First-principles data

* AlB2-type B2Lu [P6/mmm]: r2SCAN, for the best-conducting or the mean polarisation lowest plasmon excitation energy (polarization-averaged or polarized along the best-conducting direction) 19.48 eV
* CaHgLi [P-6m2], wavelength: 633, thickness: 10: PBEsol, for the best-conducting or the mean polarisation lowest plasmon excitation energy (polarization-averaged or polarized along the best-conducting direction) 3.36 eV